Calculated properties

| Crystal | System | Functional | Remark | Result |
|---|---|---|---|---|
| amorphous SiOₓ with x = 1.75 (modelled as Si40O70) | reaction Si-Si + NH3 → Si-NH2 + H-Si of one molecule with one Si-Si bond, at one 2.32 Å bond picked as typical, with the attacked Si bonded to 3 O and 1 Si, and the leaving Si to 2 O and 2 Si at angles of 106°, 106° and 117° to the bond | transition-state theory on r2SCAN+rVV10 | not checked against measurements; the glass is a bond-switching model; other bonds change too; the search may have missed a lower form; no tunnelling or back reaction | log10 of the reaction rate per bond in s⁻¹ at 400 °C, in equilibrium with the gas at 1 bar -16.9; log10 of the reaction rate per bond in s⁻¹ at 900 °C, in equilibrium with the gas at 1 bar -7.7 |
| amorphous SiOCN with 11% H (modelled as Si40O40N18C10H14) | reaction Si-C + H2S → Si-SH + H-C of one molecule with one Si-C bond, at one 1.98 Å bond picked for a low transition state and for a low product, with the attacked Si bonded to 2 O, 1 N and 1 C, and the leaving C to 2 H and 2 Si at angles of 97°, 109° and 140° to the bond | transition-state theory on r2SCAN+rVV10 | not checked against measurements; the glass is a bond-switching model; may be several orders of magnitude too high; includes a lasting rearrangement of the glass; no tunnelling or back reaction | log10 of the reaction rate per bond in s⁻¹ at 25 °C, in equilibrium with the gas at 1 bar -14.5 |
| amorphous Hf2Si2O5N2 | reaction Si-O + NH3 → Si-NH2 + H-O of one molecule with one Si-O bond, at one 1.61 Å bond picked for a low transition state, with the attacked Si bonded to 3 O and 1 N, and the leaving O to 1 Si and 1 Hf at an angle of 166° to the bond | transition-state theory on r2SCAN+rVV10 | not checked against measurements; a learned potential made the glass; other bonds change too; the search is unsure in glasses with a metal; the highest of 2 saddles; the attacked bond doesn't fully break; a higher saddle may lie on the way; no tunnelling or back reaction | log10 of the reaction rate per bond in s⁻¹ at 400 °C, in equilibrium with the gas at 1 bar 0.1; log10 of the reaction rate per bond in s⁻¹ at 900 °C, in equilibrium with the gas at 1 bar 2.1 |
| vitreous Al2SiO5 | reaction Si-O + HCl → Si-Cl + H-O of one molecule with one Si-O bond, at one 1.63 Å bond picked as typical, with the attacked Si bonded to 4 O, and the leaving O to 2 Si at an angle of 137° to the bond | transition-state theory on r2SCAN+rVV10 | not checked against measurements; a learned potential made the glass; other bonds change too; the search is unsure in glasses with a metal; includes a lasting rearrangement of the glass; no tunnelling or back reaction | log10 of the reaction rate per bond in s⁻¹ at 400 °C, in equilibrium with the gas at 1 bar -9.1; log10 of the reaction rate per bond in s⁻¹ at 900 °C, in equilibrium with the gas at 1 bar -3.0 |
| amorphous La2Si2O7 | reaction La-O + CH3OH → La-OCH3 + H-O of one molecule with one La-O bond, at one 2.16 Å bond picked for a low transition state and for a low product, with the attacked La bonded to 6 O, and the leaving O to 3 La at angles of 127° and 138° to the bond | transition-state theory on r2SCAN+rVV10 | not checked against measurements; a learned potential made the glass; other bonds change too; the search is unsure in glasses with a metal; the attacked bond doesn't fully break; no tunnelling or back reaction | log10 of the reaction rate per bond in s⁻¹ at 400 °C, in equilibrium with the gas at 1 bar 6.2; log10 of the reaction rate per bond in s⁻¹ at 900 °C, in equilibrium with the gas at 1 bar 5.4 |
| vitreous LaAlO3 | reaction Al-O + NH3 → Al-NH2 + H-O of one molecule with one Al-O bond, at one 1.81 Å bond picked as typical, with the attacked Al bonded to 4 O, and the leaving O to 2 Al and 2 La at angles of 94°, 97° and 158° to the bond | transition-state theory on r2SCAN+rVV10 | not checked against measurements; a learned potential made the glass; other bonds change too; the search is unsure in glasses with a metal; rough, as the saddle's unstable mode wasn't resolved; the attacked bond doesn't fully break; no tunnelling or back reaction | log10 of the reaction rate per bond in s⁻¹ at 400 °C, in equilibrium with the gas at 1 bar -11.9; log10 of the reaction rate per bond in s⁻¹ at 900 °C, in equilibrium with the gas at 1 bar -4.8 |